compound  symmetry  theory  result  experiment
CaCl2  Fm-3m  r²SCANh  computed band gap 6.15 eV  CaCl2 (Pnnm): band gap = 10.5 eV (single crystal, XPS and quantum yield)
Li₁₃Ti₁₅C₁₃₅ (lithium titanium carbide)  Cmmm, #65  r2SCAN  computed band gap 0.00 eV  -
AlCrSe₃ (aluminum chromium selenide)  Cmc2₁, #36  the learned potential PET-OMATPES, at its own relaxed structure and not DFT's  volume in a learned potential, at its own relaxed structure 23.21 Å³ per atom; formation energy in a learned potential, at its own relaxed structures -0.982 eV per atom; energy above rivals in a learned potential, at its own relaxed structures 24 meV per atom  -
MnIn2GaO6  P-6m2  r²SCAN+U  shear modulus 75 GPa; Young's modulus 200 GPa  -
Nb2S5  Cm  r²SCAN+rVV10  largest atomic moment 0.41 μB; magnetisation 0.00 T; size of the spin polarisation at Fermi level 0.00 %; lead of parallel spins over the best other order -12 meV per magnetic atom  -
Tl₂Si₂O₇  C2/m, #12  r2SCAN  energy of formation -1.98 eV/atom  -
YFeScCrN₄  C2/m, #12  r2SCAN  net moment 0.00 μB/atom  -
mu-Ta₆Co₇  -  r2SCAN  net moment 0.00 μB/atom  -